We ran transition-state theory on r2SCAN+rVV10 on MoO2Cl2 adsorbed on a full inhibitor layer of methanesulfonic acid (bound by MeSO3H → CH3SO3* + ½ H2; 5.6 per nm²), less one molecule per cell, on TiN (100), bare (at a gas pressure of 10 Pa, in a 1.78 nm² simulation cell) (remark: not checked against measurements; its electronic state is in doubt; with estimated vibrations) and found that its log10 of the fractional coverage of physisorbed or chemisorbed intact molecules in equilibrium with the gas at 400 °C, not counting reactions is -1.4. We ran transition-state theory on r2SCAN+rVV10 on tricarbonyl(trimethylenemethane)ruthenium adsorbed on a full inhibitor layer of butyltrihydroxysilane (bound by Si(nBu)(OH)3 → SiC4H11O3* + ½ H2; 5.4 per nm²) on clean Cu(111) (at a gas pressure of 10 Pa, in a 1.48 nm² simulation cell) (remark: not checked against measurements; the reference layer relaxed to a lower form; with estimated vibrations) and found that its log10 of the fractional coverage of physisorbed or chemisorbed intact molecules in equilibrium with the gas at 250 °C, not counting reactions is -10.9. We ran transition-state theory on HSE06-D3(BJ)//r2SCAN+rVV10 on H2 adsorbed on β-Si3N4(0001) with 6.0 OH and 6.0 NH per nm², carrying the product of O-H* + Mo(MeCp)(CO)2(NO) → O-Mo(CO)2(NO)* + MeCpH (at a gas pressure of 10 Pa, in a 1.50 nm² simulation cell) (remark: not checked against measurements; the precursor's own reaction is doubtful; the slab has a lower form) and found that its log10 of the fractional coverage of physisorbed or chemisorbed intact molecules in equilibrium with the gas at 250 °C, not counting reactions is -8.6. When ZrCl4 adsorbed on a full inhibitor layer of butanethiol (bound by BuSH + OH* → C4H9S* + H2O; 3.3 per nm²) on amorphous HfO2 with 6.7 OH per nm² (1.19 nm² cell, gas at 10 Pa) is calculated with transition-state theory on optB88-vdW//r2SCAN+rVV10 (remark: not checked against measurements; one patch of a glass that a learned potential made; with estimated vibrations), the log10 of the fractional coverage of physisorbed or chemisorbed intact molecules in equilibrium with the gas at 250 °C, not counting reactions is -0.2. We ran transition-state theory on HSE06-D3(BJ)//r2SCAN+rVV10 on H2 adsorbed on a full inhibitor layer of ethanol (bound by EtOH + OH* → C2H5O* + H2O; 3.4 per nm²) on amorphous MoO3 with 4.1 × 10¹⁴ OH/cm² (model of Mo native oxide) (at a gas pressure of 10 Pa, in a 1.46 nm² simulation cell) (remark: r2SCAN+rVV10 missed its lab check on layers' densities and losses; one patch of a glass that a learned potential made) and found that its log10 of the fractional coverage of physisorbed or chemisorbed intact molecules in equilibrium with the gas at 250 °C, not counting reactions is -8.1. When tricarbonyl(trimethylenemethane)ruthenium adsorbed on (101) face of α-cristobalite (SiO2) bearing 4.9 OCH3 groups per square nanometer (at a gas pressure of 10 Pa, in a 1.63 nm² simulation cell) is calculated with transition-state theory on HSE06-D3(BJ)//r2SCAN+rVV10 (remark: not checked against measurements), the log10 of the fractional coverage of physisorbed or chemisorbed intact molecules in equilibrium with the gas at 250 °C, not counting reactions is -8.8. We ran transition-state theory on r2SCAN+rVV10 on MoOCl4 adsorbed on rutile SnO2(110) with 4.7 nm⁻² terminal OH and 4.7 nm⁻² bridging OH (at a gas pressure of 10 Pa, in a 1.29 nm² simulation cell) (remark: not checked against measurements; a lower, reacted state exists; includes a surface proton's move; sensitive to the slab's thickness) and found that its log10 of the fractional coverage of physisorbed or chemisorbed intact molecules in equilibrium with the gas at 250 °C, not counting reactions is -1.6. We ran transition-state theory on optB88-vdW//r2SCAN+rVV10 on dimethylbis(methylcyclopentadienyl)hafnium adsorbed on a full inhibitor layer of acetylacetone (enol) (bound by Hacac → C5H7O2* + ½ H2; 2.7 per nm²) on clean W(110) (at a gas pressure of 10 Pa, in a 1.48 nm² simulation cell) (remark: not checked against measurements; with estimated vibrations) and found that its log10 of the fractional coverage of physisorbed or chemisorbed intact molecules in equilibrium with the gas at 250 °C, not counting reactions is -7.2. When bis(ethylcyclopentadienyl)ruthenium adsorbed on a full inhibitor layer of FC6H4NH2 (bound by FC6H4NH2 → C6H5NF* + ½ H2; 2.5 per nm²) on clean Ru(0001) (at a gas pressure of 10 Pa, in a 1.57 nm² simulation cell) is calculated with transition-state theory on r2SCAN+rVV10 (remark: not checked against measurements; with estimated vibrations), the log10 of the fractional coverage of physisorbed or chemisorbed intact molecules in equilibrium with the gas at 250 °C, not counting reactions is -6.7. We ran transition-state theory on r2SCAN+rVV10 on tricarbonyl(trimethylenemethane)ruthenium adsorbed on OH/H-terminated Si(100)-(2×1) (one of each per dimer, all OH on the same side of the dimer row) (at a gas pressure of 10 Pa, in a 1.18 nm² simulation cell) (remark: not checked against measurements) and found that its log10 of the fractional coverage of physisorbed or chemisorbed intact molecules in equilibrium with the gas at 250 °C, not counting reactions is -8.8.